{"formula": "Ba2Au3AlSn4", "sg": "P-4m2", "xc": "r²SCAN", "per-atom electron population of the occupied Ba(5p) states": 6.0, "occupied Ba 5p band center relative to the Fermi level [eV]": -13.80, "per-atom electron population of the occupied Au(5d) states": 9.7, "occupied Au 5d band center relative to the Fermi level [eV]": -4.89, "per-atom electron population of the occupied Al(3p) states": 2.2, "occupied Al 3p band center relative to the Fermi level [eV]": -3.81}
{"formula": "Ta₂NbMoS₈", "sg": "Pmm2", "xc": "r²SCAN+rVV10", "volume scaling exponent of the magnetic moment": 0.50, "bulk modulus B [GPa]": 39.9}
{"formula": "AgInS₂", "sg": "R3m", "xc": "r²SCAN", "E_above_hull [meV/atom]": 59, "atomisation energy per atom [eV per atom]": 3.31, "density [g/cc]": 5.43, "experiment": "AgInS2 (chalcopyrite, I-42d): density = 5 g/cm³ (X-ray)"}
{"formula": "YbPd₂Si₂", "sg": "I4/mmm", "xc": "r²SCAN", "L*": 81, "a* coordinate in CIELAB color space": 3, "CIELAB b*": 14, "metric chroma C*ab": 15}